At the MACE-MPA-0 (machine-learned potential) level, IrCo$_4$Ag (No. 156) shows a c$_{44}$ of 47.32 GPa, a Poisson's ratio (Voigt–Reuss–Hill average) of 0.332, a longitudinal wave velocity of the polycrystalline aggregate of 5.046 km/s, a transverse elastic wave velocity in the polycrystal of 2.531 km/s and a Debye temperature (elastic) of 360.7 K.

At the HSE06 level, ZrV$_2$Se$_4$ (No. 8) shows a computed smallest valence-to-conduction band gap at the same k-point of 0.778 eV and a largest local magnetic moment (spin contribution) of 2.505 Bohr magnetons.

At the r2SCAN level, Sr$_2$VNbO$_6$ (No. 12) (spins alternating (001) planes) shows a net magnetization of 0.0 μB/atom.

According to r2SCAN, IrRhZnAl (P4222) has a computed band gap E$_g$ of 0.0 eV.